First-principles data

Formula  Case  Functional  Remark  Result
reaction Ti(CH3CH(CH3)O)(NH)* → Ti(CH3CH(CH3)O)* + NH* on N/Ti-terminated TiN(100)  -  r2SCAN+rVV10//rev-vdW-DF2  this method puts whole depositions too far uphill  reaction energy with each species adsorbed separately 2.37 eV
bare C54-TiSi2(001)  reaction Ru(tmm)(CO)3 → Ru(tmm)(CO)2* + CO* (Ru(tmm)(CO)3 = tricarbonyl(trimethylenemethane)ruthenium) at a full inhibitor layer of acetic acid (bound by AcOH → C2H3O2* + H*; 3.2 per nm²), less one molecule per cell,, 1.57 nm² cell  r2SCAN+rVV10  not checked against measurements; a spectator ligand has slipped on or left its metal; the slab has a lower form  E(adsorbed products) − E(separated reactants) -0.39 eV
loss of one H atom from adsorbed CH₃C(CH)OH to the Ru(0001) surface, leaving CH₃C(C)OH* and H*  -  optB88-vdW//rev-vdW-DF2  not checked against measurements  reaction energy with each species adsorbed separately -0.45 eV
splitting of surface-bound SiH₂N(C(CH₃)(NCH(CH₃)₂))(CH(CH₃)₂) into surface-bound SiH₂ and N,N'-diisopropylacetamidinate fragments on the Si-terminated (111) face of NiSi₂  iPr-amd: N,N'-diisopropylacetamidinate  rev-vdW-DF2  not checked against measurements  reaction energy with each species adsorbed separately 0.05 eV
the reaction BH3* + I* → BH2* + HI* on Mo(111)  -  RPBE//rev-vdW-DF2  not checked against measurements  reaction energy with each species adsorbed separately 2.18 eV
Si(100)-(2×1), with one H on each dimer atom  reaction SiH4 → SiH3* + H* (opening one of the surface's Si-Si bonds), 1.18 nm² cell  r2SCAN+rVV10  not checked against measurements  E(adsorbed products) − E(separated reactants) -0.22 eV
the reaction CNH2* → CNH* + H* on Ir(111)  -  optB88-vdW//rev-vdW-DF2  not checked against measurements  reaction energy with each species adsorbed separately 0.40 eV
conversion of MoH₂* and H* to MoH* and H₂* on the mixed Mo–N termination of β-Mo₂N(001)  -  RPBE//rev-vdW-DF2  this method puts whole depositions too far uphill  reaction energy with each species adsorbed separately 0.85 eV